Simulation summary

r2SCAN gives HfNbC2 in R-3m a ρ(300 K) of 21.6 μΩ cm.

r2SCAN predicts that Ba2LaTaO6 in C2/m has a density of 7.08 g/cm^3, an energy relative to competing phases of -33 meV atom⁻¹ and an E_coh of 6.66 eV atom⁻¹.

strained cells' stresses (r²SCAN+rVV10) predicts that CdZn3S4 in I-42m (temperature: 900, bands: hse06, carriers: holes, doping: 19) has a longitudinal modulus used as AMSET input of 115 GPa.

r²SCAN+rVV10 predicts that the (11-22) LaHg2 surface in P6/mmm has a surface energy γ of 0.98 J m-2.

r2SCAN gives the (10-11) surface of TlSc4N3 in P63/mmc a surface energy γ of 1.55 J m-2.

r2SCAN gives YSc4O in Cmcm a r2SCAN electron-phonon resistivity at 300 K in the lowest-resistivity direction, including any SOC correction of 74.09 μΩ cm.

r²SCAN+rVV10 predicts that Sn4Se4Br in P-3m1 has a median-to-maximum ratio of the plasma frequencies along the three principal axes of 1, a solar absorptance of a flat surface of 64 %, a visible light transmission (VLT) at 10 nm film thickness of 37 %, a plasmonic quality factor −ε1/ε2 at 633 nm of 0.00, a reflectance (633 nm) of 37 % and a reflectance difference between polarizations at 633 nm of 3 points.

a fit to the RPA's screening (on r²SCAN's bands) gives MgInBr3 in Pnma a screening parameter μ of 1.17 Å⁻¹.